DFT results

We ran TASK on C_O near the a-SiO<sub>2</sub>/a-InGaZnO<sub>4</sub> interface (model 2) (a-InGaZnO<sub>4</sub> side of interface 1, d = 6.6 Å) (remark: one site in one model; a metastable level in HSE06; the glass itself may hold the carrier; includes a wider rearrangement of the stack; the same calculation in HSE06 missed its lab check) and found that its +1/0 trap level above the valence band edge of amorphous InGaZnO<sub>4</sub> is 1.49 eV.